formula & symmetry & functional & remark & result & expt. \\
\hline
KBaBi & P63/mmc & r²SCAN+rVV10 & - & electric field gradient (EFG) Vzz at potassium nuclei 1.41 ×10²¹ V/m²; (Vxx − Vyy)/Vzz at the K site 0.00; size of the K NMR quadrupolar coupling CQ 2.06 MHz; frequency of the uppermost K NQR line 1.03 MHz; electric field gradient (EFG) Vzz at barium nuclei -3.92 ×10²¹ V/m²; (Vxx − Vyy)/Vzz at the Ba site 0.00 & - \\
Rh2CuAl3 & P4/mmm & r2SCAN & metallic, and in good metals electrons carry most of the heat & electronic thermal conductivity κe at 300 K estimated using the Wiedemann-Franz law 110 W/(m·K); bulk modulus divided by modulus of rigidity 1.84; speed of sound (longitudinal) 6.57 km s⁻¹; S-wave velocity VS 3.69 km s⁻¹; Debye-averaged speed of sound 4.10 km s⁻¹; Debye temp. 518 K; κ_min 1.4 W/(m·K) & - \\
Ru3Rh13 & Amm2, No. 38 & r2SCAN & - & mean net atomic charge of Ru from Bader analysis 0.20 e; mean net atomic charge of Rh from Bader analysis -0.05 e & - \\
CsMnP4O12 & P21 & r²SCAN+U & - & effective DOS Nv (T = 300 K) 3.6e+20 per cm³; splitting between the top valence band and the next same-spin band 0.00 eV; energy separation between the spin-up and spin-down valence-band maxima 0.63 eV & - \\
Pd3Pt2Zn2 & C2/m, No. 12 & r2SCAN & - & volume 15 Å^3/atom & - \\
Hf4GaN2 & Cmcm, No. 63 & r2SCAN & - & formation energy -1.3 eV/atom & - \\
Eu2Mn5Al12 & R-3m, No. 166 & r2SCAN & - & ωp 1.89 eV; root-mean-square Fermi velocity 2.23 ×10⁵ m/s; ρ0 × λ 35.0 ×10⁻¹⁶ Ω m²; min. plasma freq. 1.81 eV; ωp,max 2.05 eV; ρλ product along the best axis 33.7 ×10⁻¹⁶ Ω m² & - \\
tetragonal Cu2S & - & r2SCAN & - & calculated band gap 0.9 eV & Cu2S (chalcocite, orthorhombic): band gap = 1.2 eV (direct) \\